DFT results

## zinc blende GaN with Dy on 25% of the cation sites, stress-free, one quasi-random Ga36Dy12N48 cell
r²SCAN+rVV10 results
remark: not checked against measurements
energy relative to the wurtzite phase: 73.8 meV per formula unit

## vacuum-separated ZrO₂ (111) slab containing 10 cation layers and constructed from the monoclinic structure (space group P21/c), bare
one-shot HSE06 on r²SCAN+rVV10 orbitals and geometries results
remark: this method missed its lab check; the k-mesh can miss a band edge
ionisation energy (from the bulk band edge, mean of both faces): 7.97 eV

## polar orthorhombic (Pca21) ZrO₂ with Sc on 9.38% of the cation sites and V on 9.38% of the cation sites, stress-free, one quasi-random Zr26Sc3V3O64 cell, single domain, axis 1 the long one and 3 along the polarization as counted from fluorite
LDA results
remark: not checked against measurements
elastic constant C44: 67 GPa
elastic constant C55: 44 GPa
elastic constant C66: 81 GPa

## gaseous SiF2Br2⁻, doublet, anion of: dibromodifluorosilane
ωB97X-D3(BJ) results
Si-F distance (center to ligand): 1.621 Å
Si-Br distance (center to ligand): 2.439 Å
Br-Si-Br angle: 158 degrees
Br-Si-F angle: 97 degrees
F-Si-F angle: 103 degrees

## Ge(100)-(2×1), with one H on each dimer atom, etch step (*Ge)GeF3 + HF(g) + HF(g) → *GeH + GeF4(g) + HF(g) (HF breaking the last Ge-Ge back bond, with a second HF as the proton's relay; once the site has reacted with 2 HF), 1.28 nm² cell
RPBE//r²SCAN+rVV10 results
remark: r2SCAN+rVV10 missed its lab check on barriers; a barrierless path may exist; other bonds change too; the products lie above the transition state; the saddle covers only part of the step
activation barrier (from the adsorbed state): 1.88 eV
transition-state energy (relative to the separated reactants): 1.67 eV

## MoSi₂ (#139), C11b structure, in compression along [100], other stresses relaxed
r2SCAN results
distance between the Si-Si neighbours that the load stretches most (at 10% compressive strain): 2.634 Å

## the gas-phase ion-pair formation e⁻ + MoO(NH2)2 → Mo(NH2)2⁺ + O⁻ + e⁻
CCSD(T)//ωB97X-D3(BJ) results
remark: not checked against measurements; some of this molecule's thresholds have a large triples correction; a ground state's spin is unsure
thermochemical threshold energy at 0 K: 12.24 eV

## Os (#194), free-standing (0001) slab, 0.22 nm thick,, 1 atomic layer, 300 K, current along [1-100]
RPBE on rescaled r²SCAN geometries results
remark: not checked against measurements; the relaxation wasn't fully converged; functionals differ widely on its moments
ballistic conductance per width (Fermi level shifted by -0.2 eV): 10.5 G₀/nm
ballistic conductance per width (Fermi level shifted by -0.1 eV): 10.7 G₀/nm
ballistic conductance per width (Fermi level shifted by +0.1 eV): 10.2 G₀/nm
ballistic conductance per width (Fermi level shifted by +0.2 eV): 9.91 G₀/nm

## Al3Sc (Pm-3m), free-standing 1.89 nm thick (111) film, 8 atomic layers, with 3.5 H atoms/nm² adsorbed in an ordered layer on the top face
PBEsol on rescaled r²SCAN geometries results
density of states at the Fermi level (per atom of the conductor): 0.334 states/(eV atom)

## InGaZnO4 (R3m) with Sn on 11.1% of the Ga sites (1.4×10²¹ cm⁻³), crystal with Ga and Zn in separate layers, periodic array of neutral dopants, at the undoped r2SCAN lattice, site symmetry m
r2SCAN results
remark: not checked against measurements; the cell's shape limits the site symmetry
mean nearest-neighbor distance of Sn: 2.012 Å
shortest nearest-neighbor distance of Sn: 1.998 Å
longest nearest-neighbor distance of Sn: 2.042 Å
displacement of Sn from the lattice site: 0.02 Å
mean nearest-neighbor distance of the replaced atom in the undoped host: 1.932 Å

## initially bare Ag(111), after adsorbing 6.9 Cl per nm², 0.86 nm² cell
r²SCAN+rVV10 results
number of broken back bonds in the cell: 0.0

## aqueous reaction H2O2 + H10OSi5 (SMILES O[SiH]1[SiH2][SiH2][SiH2][SiH2]1) → H2O + H10O2Si5 (SMILES O[SiH]1O[SiH2][SiH2][SiH2][SiH2]1), undissociated molecules at 1 mol/L in pure water, no explicit solvent
r²SCAN-D4/SMD//B3LYP-D4 results
remark: checked against only a few measurements
Gibbs energy of reaction at 25 °C: -512.8 kJ/mol

## reaction Ru(C2H5)Cp(CO)2* + O* → Ru(C2H4)Cp(CO)2* + OH* on Ru(10-15) precovered with 5.9 O per nm², 1.69 nm² cell
rev-vdW-DF2 results
remark: this method missed its lab check on clean surfaces' barriers; the layer rearranges into a higher form than its reference, and a lower one may exist; the search may have missed a lower arrangement of the layer; the clean surface was searched harder than the layer; the clean surface's cell may differ in width; it binds differently on the clean surface
energy of the transition state less that on the clean surface, both relative to the gas: 1.52 eV

## CuAl₂ (#140), aluminum-site gold
RPBE on r²SCAN geometries results
remark: not checked against measurements
solution energy (against bulk Au and bulk Al): 0.10 eV

## Cu3Sn (P63/mmc)
PBEsol results
remark: not checked against measurements
squared Drude plasma energy (along a): 52.6 eV²
squared Drude plasma energy (along c): 53.1 eV²

## 4H-SiC (#186), complex formed by carbon-site nitrogen and interstitial fluorine, 4H polytype, charge +1, spin 1/2, on the quasi-cubic site of C, about Cs symmetry, nucleus: C with 4 Si at 1.87 to 1.91 Å, 2.55 Å from the atom with the most spin, mean of 2 alike
r²SCAN on HSE06 geometries results
remark: this charge is never the stable one
net spin on the atom (in its Voronoi cell): 0.075 electrons

## gaseous Ga2(C2H6NO)2(Me)4 in the saturated vapor over solid Ga2(C2H6NO)2(Me)4 (C2H6NO has SMILES CN(C)[O-]), molecular crystal, space group P21/c, 2 formula units per primitive cell
rev-vdW-DF2 results
remark: this method missed its lab check on differences between like compounds; melting and decomposition are ignored; this method overstates metal-organics' vapor pressures, on average over tenfold; this functional's sublimation energies depend on the pseudopotentials
mole fraction (at the temperature where the vapor pressure is 1 Torr): 1

## isolated system of one neutral manganese atom and one neutral mercury atom, lowest electronic state found, spin-unrestricted
scalar-relativistic MP2 results
remark: unlike r2SCAN's
net number of unpaired spins (0.8 Å apart): 1
net number of unpaired spins (1.6 Å apart): 7

## diamond cubic Si (Fd-3m), C on Si's site next to interstitial Cu, net spin 0 μB at charge +1 and 1 μB at charge 0
HISS results
remark: one charge is never the lowest (negative U); the pair isn't bound at some charges
mass-weighted displacement ΔQ between the charge states (+1/0): 0.45 amu^½ Å
largest displacement of an atom between the charge states (+1/0): 0.03 Å

## amorphous In-Ga-Zn oxide (In:Ga:Zn = 1:1:2), 10 O atoms (those within 4 Å of the defect) at an O vacancy holding one H (charge +1; as H on metal; the missing O was bonded to 2 Ga and 1 Zn; nearest metals Ga at 1.7 Å, Ga at 1.9 Å, Zn at 2.0 Å, In at 3.2 Å and Zn at 3.4 Å)
r2SCAN results
remark: not checked against measurements; a learned potential made the glass; without the cell's charged background, about 0.2 eV higher per unit of positive charge
mean initial-state O 1s binding-energy shift (relative to the same atoms without the defect): 0.28 eV

## enol form of acetylacetone adsorbed on the clean GaAs(110) surface, coverage 0.74 per nm², intact
HSE06-D3//r²SCAN+rVV10 results
remark: the same calculation in r2SCAN+rVV10 missed its lab check
adsorption energy (negative if bound): -1.12 eV

## deprotonation of [In(HSO₄)(H₂O)₅]²⁺ in water to give [In(SO₄)(H₂O)₅]⁺ and H⁺, ligand, in any protonation state: sulfate
PBE0-D3(BJ)/SMD//B3LYP-D4 with no outer waters and a literature proton hydration energy results
remark: the same calculation in ωB97M-V/SMD missed its lab check; the method's mean absolute error on like measurements is 4.1 log units
pKa at 25 °C: -6.9

## removal of one hydrogen atom from an isolated AlH₃(PH₃) molecule to leave AlH₂(PH₃)
CCSD(T)//ωB97X-D3(BJ) results
remark: not checked against measurements
bond dissociation energy at 0 K: 3.58 eV

## B2 ZrZn
RPBE//rev-vdW-DF2 results
remark: not checked against measurements
harmonic enthalpy of formation at 298 K: -0.272 eV/atom

## gas-phase dissociative ionization e⁻ + MoCpMe → MoMe⁺ + Cp + 2 e⁻
PBE0-D3(BJ)//ωB97X-D3(BJ) results
remark: not checked against measurements
thermochemical threshold energy at 0 K: 10.49 eV

## gaseous RuO2Br⁺, triplet, cation of: bromodioxoruthenium
ωB97M-V//ωB97X-D3(BJ) results
remark: the singlet is spin-contaminated, so the true gap may differ much; a ground state's spin is unsure
electronic energy of the singlet relative to the triplet: 0.01 eV

## Mn at the Σ5 (210)[001] symmetric tilt grain boundary in fcc Cu, substituting for Cu, 3.5 solute atoms per nm²
PBEsol + Landauer transport results
remark: the same calculation in r2SCAN missed its lab check on pure metals' clean boundaries; what a magnetic solute adds depends strongly on the functional; may not be converged
specific resistance added to the clean boundary's: 0.136 fΩ m²
specific resistance: 0.276 fΩ m²
mean electron reflection probability: 24.2 %
Landauer conductance per area: 0.8783 ×10¹⁵ S/m²

## gas-phase dissociative ionization e⁻ + RuCp(allyl)(CO) → Ru(allyl)(CO) + Cp⁺ + 2 e⁻
r²SCAN-D4//ωB97X-D3(BJ) results
remark: not checked against measurements
thermochemical threshold energy at 0 K: 12.36 eV

## MgO (Fm-3m), recoiling Mg atom, bonded to 6 O, 184-atom cell at 0 K, kicked about 3° off [100], 3° from pointing at a bonded neighbour, on a line that passes 0.1 Å from the O atom 2.1 Å ahead, one trajectory after a recoil of 117 eV
RPBE on r²SCAN geometries results
remark: not checked against measurements
energy stored in the relaxed damage: 10.15 eV

## a-Si₃N₄ with 4.3 NH₂/nm² and 4.3 NH/nm², reaction N-H* + HfCp(OMe)3 → N-Hf(C5H5)(OMe)2* + MeOH (HfCp(OMe)3 = (cyclopentadienyl)trimethoxohafnium), 1.16 nm² cell
ωB97M-V//r²SCAN+rVV10 results
remark: not checked against measurements; its edge-sharing tetrahedra may be unusually reactive; one patch of a glass that a learned potential made; the slab has a lower form
reaction energy (from the separated reactants to the adsorbed products): -0.66 eV
reaction energy (from the separated reactants to the separated products): -0.23 eV
desorption energy of the gaseous product: 0.43 eV

## a-InGaZnO (In:Ga:Zn = 2:1:3), O atom (bonded to 1 In and 3 Zn; 3.30 Å from the defect) at an O vacancy holding one H (charge +1; as H on metal; the missing O was bonded to 1 In and 2 Zn; nearest metals Zn at 2.0 Å, Zn at 2.2 Å, In at 2.5 Å, Zn at 3.0 Å and In at 3.1 Å)
LAK on r²SCAN geometries results
remark: such values missed their lab check; a learned potential made the glass
quadrupole coupling C_Q of ¹⁷O: -1.85 MHz

## Cu2O(100) with 5.6 bridging OH per nm² (a model of copper's native oxide), reaction HfCl4 → HfCl3* + Cl* at a full inhibitor layer of 3-hexyne (bound by hexyne + H* → C6H11*; 2.8 per nm²), less one molecule per cell,, 1.43 nm² cell
rev-vdW-DF2//r²SCAN+rVV10 results
remark: not checked against measurements
reaction energy (from the separated reactants to the adsorbed products): -1.35 eV